Relaxed structures from a DFT study of interstitial O near the interface of amorphous Al2O3 on amorphous In3GaZn2O8

They can include metastable forms and reference structures, such as a clean host or a free molecule. Learned potentials proposed many of the starting structures, and made any amorphous part.

A periodic cell (Al104Ga20In60O317Zn40, charge -1, net moment 1 μB), relaxed in HSE06:
541
Lattice="11 11 0 -11 11 0 0 0 26.1985" pbc="T T T"
O -3.458 9.452 0.242
O 7.537 9.463 0.248
O 0.339 10.039 0.2
O 0.331 21.071 0.198
In -2.745 3.52 0.39
In -2.746 14.511 0.377
In 2.589 3.75 0.636
O -5.475 7.182 0.614
O 5.547 7.17 0.614
In 2.584 14.739 0.67
Zn -4.076 11.216 0.776
Zn 6.932 11.225 0.814
Zn -7.408 11.337 0.75
Zn 3.625 11.332 0.79
O -1.748 5.163 1.023
Ga -5.256 5.298 1.049
O -1.761 16.162 1.024
Ga -5.252 16.286 1.035
In 3.481 7.457 1.103
O 1.327 7.697 1.138
In -1.612 9.076 1.075
O -5.009 14.188 1.12
O 6.005 14.194 1.147
In 3.454 18.462 1.084
O 1.301 18.712 1.128
In -1.618 20.093 1.082
O 3.876 5.214 1.409
In 0.115 5.997 1.41
O 3.873 16.214 1.419
In 0.094 17.007 1.413
Zn 0.067 2.413 1.602
Zn 0.059 13.389 1.615
O -1.804 2.262 1.717
O -7.733 9.675 1.735
O -1.816 13.247 1.697
O 3.283 9.661 1.758
Zn -9.668 9.716 1.944
Zn 1.343 9.705 1.948
O -7.702 13.03 1.903
O 3.317 13.027 1.936
O 1.061 3.977 2.258
O 1.054 14.945 2.277
O -1.508 7.474 2.399
O -5.131 11.112 2.408
O 5.865 11.138 2.445
O -1.552 18.485 2.397
O -2.123 10.478 2.577
O 8.858 10.502 2.583
O -10.13 11.8 2.578
O 0.876 11.773 2.575
O -4.451 5.673 2.748
Zn -2.51 5.715 2.729
Zn -2.539 16.713 2.724
In -5.63 13.107 2.751
In 5.372 13.14 2.789
O -4.479 16.653 2.753
O -7.104 7.264 3.134
O 3.936 7.253 3.158
Zn 4.157 5.148 3.417
Zn 4.126 16.185 3.427
Ga -0.663 11.064 3.515
Ga 10.333 11.09 3.5
Ga -8.637 12.54 3.479
Ga 2.355 12.522 3.484
Zn -2.122 13.694 3.531
Zn -2.11 2.7 3.552
O 0.603 6.49 3.611
In -6.739 9.43 3.569
O 0.274 9.424 3.641
In 4.266 9.432 3.597
O 0.557 17.482 3.591
O 0.242 20.434 3.618
O -3.831 12.938 3.943
O -1.534 4.484 4.031
O 7.171 12.964 3.967
O -1.566 15.479 4.018
Ga -0.766 7.72 4.108
In -3.736 10.69 4.146
Ga -0.81 18.719 4.106
O -4.861 8.923 4.186
O 6.145 8.931 4.205
In 7.265 10.702 4.178
O -6.25 14.471 4.155
O 4.753 14.526 4.193
In 0.677 4.427 4.304
Zn 2.348 7.08 4.312
O -7.462 11.34 4.275
O 3.522 11.328 4.309
In 0.646 15.415 4.309
Zn 2.297 18.092 4.277
O -0.967 1.461 4.634
In -4.538 6.897 4.579
In 6.426 6.898 4.591
O -0.953 12.471 4.606
O 2.704 5.244 4.837
O 2.656 16.261 4.827
O 1.778 2.572 4.895
O 1.783 13.568 4.887
O -2.432 7.137 4.987
O -2.467 18.13 4.996
O -8.078 8.694 5.203
O 2.958 8.679 5.25
Zn 1.206 9.478 5.396
Zn 1.168 20.484 5.373
O -2.166 10.17 5.577
O 8.812 10.168 5.627
In -4.702 13.87 5.605
In 6.325 13.889 5.636
O -4.104 4.997 5.692
O -4.157 15.985 5.68
O -0.141 8.088 5.893
O -0.169 19.085 5.873
Zn -6.677 11.507 6.04
O -4.657 11.491 5.984
O 6.356 11.497 6.013
In -2.004 4.955 6.07
Zn 4.337 11.508 6.062
In -2.049 15.963 6.052
O -5.86 6.897 6.207
In 3.128 14.885 6.215
In 3.09 3.899 6.278
O 0.154 4.857 6.281
O 5.175 6.939 6.285
O 0.1 15.85 6.274
Zn 1.154 1.607 6.546
In -1.839 12.043 6.479
In 9.17 12.036 6.523
Zn 1.176 12.584 6.531
O -6.501 13.396 6.613
O 4.527 13.396 6.614
O -2.898 13.933 6.741
O -2.881 2.944 6.777
In -2.092 8.397 6.82
O -9.885 10.666 6.848
O 1.165 10.648 6.88
In -2.123 19.396 6.853
Zn 0.394 6.571 7.076
In -7.121 8.218 7.079
Zn 0.364 17.566 7.056
In 3.907 8.255 7.151
Zn -5.135 5.478 7.306
Zn -5.145 16.46 7.323
O -0.41 2.094 7.497
O -0.397 13.042 7.476
O -1.626 6.397 7.636
O -6.681 10.246 7.559
O 4.325 10.288 7.615
O -1.67 17.394 7.628
O 2.133 13.826 7.745
O 2.119 2.819 7.802
O 1.784 18.749 7.834
O 1.794 7.753 7.887
O -3.819 8.702 7.908
O 7.172 8.743 7.99
In -4.55 10.729 7.977
In 6.456 10.765 8.024
O 4.155 4.714 8.095
O 4.175 15.72 8.072
Ga 0.937 9.461 8.236
Ga 0.916 20.456 8.191
O -2.631 11.529 8.386
O 8.379 11.567 8.447
In -6.989 13.507 8.717
In 4.01 13.555 8.706
O -0.824 20.085 8.732
O -0.814 9.121 8.788
In -3.226 13.758 8.844
O -4.183 4.864 8.934
O -5.043 12.698 8.93
O 5.966 12.736 8.938
In 7.783 13.796 8.878
O -4.194 15.799 8.925
O -6.595 7.948 9.149
In 0.364 14.003 9.103
In 0.355 3.007 9.155
O 4.378 8.029 9.247
Zn -2.383 16.579 9.244
Zn -2.349 5.598 9.254
O -1.572 14.826 9.688
O -1.574 3.851 9.765
Zn 2.245 7.505 9.848
In -4.445 8.105 9.807
O -9.181 9.625 9.788
O 1.836 9.645 9.841
In -7.026 10.029 9.801
Zn 2.238 18.529 9.807
In 6.555 8.16 9.902
In 3.968 10.103 9.869
O -7.675 11.985 9.944
O 3.298 12.067 9.98
In 4.784 16.264 10.045
In 4.78 5.217 10.064
O -4.913 10.125 10.1
O 6.079 10.194 10.174
In -1.737 11.076 10.194
O -0.073 1.271 10.32
In 9.25 11.148 10.269
O -0.117 12.292 10.311
Ga -0.88 19.062 10.31
O -2.521 7.196 10.404
Ga -0.875 8.063 10.357
O 1.804 14.786 10.363
O -2.518 18.188 10.396
O 1.719 3.821 10.474
O 0.493 17.921 10.607
O 0.495 6.925 10.676
Zn -9.409 11.434 10.654
Zn 1.541 11.444 10.66
O -6.457 14.261 10.72
O 4.595 14.3 10.703
Zn -5.06 12.597 10.918
O -3.036 12.665 10.863
Zn 5.934 12.691 10.94
O 7.959 12.737 10.929
O 3.184 17.357 11.043
O 3.174 6.329 11.085
O 5.984 6.507 11.142
O -5.022 6.56 11.18
O -1.162 9.515 11.529
O -1.191 20.521 11.497
Ga 2.957 13.836 11.559
Ga -8.075 13.903 11.62
In 1.399 16.355 11.819
O -7.362 9.48 11.899
In -1.797 13.954 11.866
In -1.834 3.031 11.981
In 1.34 5.391 11.967
O 3.709 9.566 12.027
Zn -3.149 17.396 12.144
Zn -3.18 6.423 12.176
In -6.555 7.504 12.338
In 4.469 7.509 12.288
O -8.903 12.394 12.31
O 2.073 12.376 12.289
O -0.167 15.004 12.364
O -0.224 4.066 12.583
O -3.062 15.528 12.585
O -3.042 4.601 12.75
O 6.217 8.589 12.679
O -5.586 12.235 12.704
O 5.356 12.268 12.712
Zn 5.492 10.371 12.817
O 2.915 15.18 12.813
O 2.863 4.203 12.909
O -4.884 8.643 12.856
Zn -5.692 10.364 12.9
O -0.996 1.428 13.29
Ga -1.06 8.929 13.32
O -1.018 12.417 13.305
Ga -1.116 19.986 13.29
O -2.337 7.593 13.487
O -2.341 18.604 13.482
Ga 0.823 1.522 13.6
In -8.583 9.513 13.608
Ga 0.798 12.454 13.578
In 2.46 9.458 13.689
O 0.58 19.419 13.746
O 0.641 8.391 13.758
O 0.838 16.716 13.937
O 3.447 7.556 14.026
O 3.308 18.583 14.02
O 0.811 5.751 14.129
Al -0.062 15.246 14.083
Ga -5.044 13.063 14.228
Ga 5.929 13.081 14.23
O -5.293 14.906 14.217
Al -0.098 4.293 14.326
O 5.689 14.915 14.326
Al -3.454 15.24 14.284
Al -3.452 4.265 14.437
Zn 3.895 4.516 14.4
Zn 3.826 15.424 14.391
O -9.783 10.971 14.535
O 7.736 13.45 14.489
In 7.091 8.516 14.58
In -3.801 8.655 14.599
O -6.925 10.461 14.634
O 1.364 11.007 14.568
O -3.269 13.454 14.554
O 0.974 13.945 14.647
O 6.336 10.469 14.681
O 0.912 2.916 14.788
O -1.627 9.884 14.786
O 9.387 9.951 14.808
O -4.299 10.68 14.866
O -1.562 15.544 14.948
Al 0.711 18.101 14.928
Al 0.672 7.182 15.085
In -1.963 11.973 15.212
In 9.168 12.102 15.228
O -1.571 4.509 15.337
O -3.725 16.72 15.357
O -3.743 5.732 15.463
O 3.063 9.421 15.744
Al -7.425 7.582 15.846
O 4.073 5.78 15.945
O -5.469 7.716 15.919
Al 3.651 7.662 15.869
O 5.609 7.709 15.938
O -8.177 9.28 15.878
Al -5.716 10.857 15.867
O -5.834 12.627 15.888
O 5.252 12.587 15.938
O 4.002 16.768 15.903
O -0.837 18.253 15.87
O -0.806 7.436 16.004
Al -2.038 16.93 15.959
Al -2.183 6.334 16.213
O 1.948 6.927 16.248
Al -9.347 10.58 16.219
O 3.01 14.527 16.241
O 1.858 17.83 16.212
O 3 3.554 16.321
Al 1.819 10.579 16.282
Al 6.151 11.081 16.296
Al -1.287 19.972 16.286
Al -5.293 5.871 16.403
Al 5.796 5.874 16.436
Al 1.207 13.643 16.386
Al -1.411 9.302 16.517
O -0.58 13.072 16.546
Al 1.226 2.672 16.562
O -2.978 8.213 16.606
O 8.038 8.532 16.613
O -0.621 2.103 16.712
Al 2.38 5.231 16.7
Al 2.35 16.168 16.713
O 7.825 11.449 16.783
O -8.945 12.136 16.864
O 2.051 12.202 16.908
O 0.654 4.381 17.019
O 0.321 9.809 16.959
Al -6.475 13.888 16.961
Al 4.526 13.875 16.958
O 0.2 20.761 16.955
O -2.356 10.858 17.057
O 0.661 15.268 17.06
Al -1.262 3.73 17.224
O -5.234 15.163 17.236
O 5.68 15.204 17.246
O -5.667 9.873 17.333
O 5.489 9.886 17.407
Al -1.207 14.47 17.39
Al -4.584 8.293 17.453
Al 6.509 8.313 17.488
O -2.161 16.013 17.485
O -2.151 5.301 17.692
O -2.945 13.648 17.738
O 8.018 13.975 17.761
O -7.2 7.736 17.89
O 3.853 7.798 17.876
O -4.394 17.487 17.946
O -4.49 6.43 17.984
Al -3.79 4.511 18.124
Al -3.699 15.216 18.108
O 2.596 10.328 18.247
O -8.464 10.281 18.297
Al -2.955 11.971 18.298
Al 7.901 12.321 18.313
Al -7 9.389 18.384
Al 4.074 9.45 18.35
O -6.784 13.016 18.438
O 2.525 5.344 18.455
O 4.186 13.076 18.469
O 2.528 16.291 18.465
O 1.421 2.602 18.736
Al 0.836 9.674 18.676
Al -8.462 12.145 18.709
Al 2.537 12.185 18.741
Al 0.793 20.641 18.689
Al 2.687 7.008 18.939
Al 1.05 4.42 19.036
O 1.417 13.581 18.95
Al 2.654 17.951 18.968
O -0.799 3.565 19.099
O -4.486 11.541 19.121
Al 1.085 15.364 19.09
O 1.273 19 19.137
O 1.326 8.063 19.192
O -4.258 8.583 19.194
O 6.808 8.593 19.247
O -0.868 9.133 19.248
O 6.461 11.688 19.154
O -0.84 14.47 19.181
O -0.88 20.117 19.305
O 0.021 5.825 19.436
O 9.287 11.956 19.35
O 0.005 16.747 19.429
Al -0.152 1.916 19.469
O -1.674 11.935 19.533
O -10.29 11.243 19.552
O 0.768 11.214 19.636
Al -0.122 12.865 19.647
Al -3.819 17.84 19.633
Al -3.845 6.859 19.68
O -3.515 15.685 19.822
O -3.571 4.791 19.88
Al -1.609 5.106 19.854
Al -0.367 7.493 19.899
Al -5.887 12.536 19.921
Al -1.597 16.028 19.939
Al -0.379 18.444 19.894
O -2.129 6.878 20.021
Al 5.063 12.601 19.974
O -2.112 17.793 19.986
O 4.52 9.416 20.142
O -6.511 9.384 20.152
Al 9.459 10.425 20.244
Al -4.629 10.016 20.27
Al 6.363 10.056 20.263
Al -1.501 10.362 20.306
O -7.652 11.923 20.391
O 3.351 11.936 20.424
O 3.432 6.816 20.528
O 3.369 17.818 20.572
O 5.936 6.413 20.844
O 1.809 4.346 20.868
O -5.12 6.447 20.877
O -5.101 13.852 20.937
O 1.79 15.367 20.948
O 5.875 13.889 20.988
O -3.031 10.155 21.06
O 7.948 10.265 21.05
O 0.419 1.956 21.224
Al -6.225 7.814 21.298
Al 4.82 7.801 21.278
Al -4.877 15.657 21.288
Al 6.112 15.692 21.317
Al -10.094 11.241 21.44
O -5.424 11.395 21.352
O 5.565 11.416 21.382
O 0.416 12.909 21.376
O -8.967 9.868 21.534
Al -7.245 10.523 21.46
Al 3.792 10.535 21.481
Al 0.939 11.194 21.522
O -1.213 4.691 21.565
Al 2.92 5.525 21.602
O 0.111 7.48 21.617
O 2.087 9.855 21.591
O -1.188 15.644 21.623
O 0.121 18.438 21.605
O 10.367 10.463 21.738
Al 2.904 16.54 21.684
O -0.594 10.389 21.788
O -4.883 8.823 21.974
O 6.144 8.823 21.965
Al 1.341 3.138 22.055
Al 1.362 14.126 22.121
O 4.342 4.603 22.18
O 4.32 15.614 22.242
Al -4.509 12.716 22.275
Al 6.488 12.73 22.302
Al 1.681 8.168 22.382
Al 1.654 19.188 22.381
Al 0.06 5.785 22.46
Al 0.082 16.771 22.515
O -7.428 8.308 22.588
O 3.607 8.253 22.582
Al -3.478 9.575 22.65
Al 7.528 9.618 22.629
O -2.854 13.305 22.691
O 8.146 13.329 22.685
O -3.852 4.886 22.831
O 1.843 6.312 22.758
O -3.845 15.861 22.814
O 1.842 17.349 22.836
Al -2.191 4.154 22.952
O 2.739 13.43 23.044
O -8.273 13.46 22.995
Al -2.201 15.11 22.975
O 0.574 4.064 23.296
O 3.976 10.939 23.299
O -7.043 10.957 23.262
O -10.014 11.465 23.411
O 0.614 15.079 23.353
Al -0.598 21.024 23.418
O -2.072 8.893 23.49
Al -0.592 9.966 23.468
O 1.012 11.406 23.483
Al -6.877 14.427 23.489
Al 4.123 14.417 23.532
O -2.063 19.924 23.452
O -3.989 11.093 23.552
O 7.012 11.108 23.562
O -1.237 5.891 23.723
O -5.441 13.399 23.663
O 5.567 13.408 23.699
O -1.232 16.912 23.74
O 0.698 19.841 23.849
O 0.715 8.787 23.868
Al -8.379 11.895 23.851
Al 2.645 11.866 23.907
O 4.97 6.425 24.105
O -6.038 6.467 24.102
Al -4.499 5.77 24.238
Al -6.91 7.93 24.209
Al 4.113 7.898 24.209
Al -2.489 12.484 24.242
Al 8.525 12.538 24.247
Al -4.477 16.764 24.223
Al -5.617 10.818 24.315
Al 5.404 10.806 24.343
Al -1.8 7.368 24.416
Al -1.798 18.404 24.392
O -1.683 3.38 24.592
O -1.198 11.309 24.573
O 9.804 11.34 24.555
O -1.674 14.367 24.598
O -3.492 7.113 24.848
O -5.661 9.12 24.807
O 5.349 9.101 24.811
O -3.487 18.125 24.825
Al 0.057 3.833 24.94
Al 0.059 14.819 24.977
Al 0.51 0.602 25.332
O -7.005 14.394 25.278
O 3.994 14.385 25.317
O 2.769 19.067 25.346
O 2.793 8.034 25.352
Al 0.522 11.58 25.354
O -8.671 11.614 25.525
O -4.434 4.629 25.59
Al 0.991 8.385 25.622
O 2.345 11.612 25.583
O -3.562 12.784 25.633
O 7.449 12.798 25.648
Al -5.333 13.583 25.569
Al 5.675 13.583 25.598
O -4.412 15.622 25.574
Al 0.967 19.421 25.612
O 0.429 2.317 25.839
O -0.775 7.755 25.79
Al -4.505 8.215 25.81
Al 6.51 8.212 25.812
O -5.835 11.765 25.805
O 5.186 11.757 25.833
O -0.789 18.792 25.778
O 0.429 13.297 25.855
O 1.012 4.918 25.955
O 1.005 15.909 25.993
